compound  symmetry  method  enthalpy of formation [eV atom⁻¹]
PdCu4Sb  F-43m  DFT (r2SCAN)  -0.01
Sc$_8$P$_3$NS$_3$  No. 166  DFT (r2SCAN)  -1.79
MgTa$_2$Ru$_5$B$_2$  No. 127  DFT (r2SCAN)  -0.45
La$_3$CuO$_2$Se$_3$  No. 62  DFT (r2SCAN)  -2.60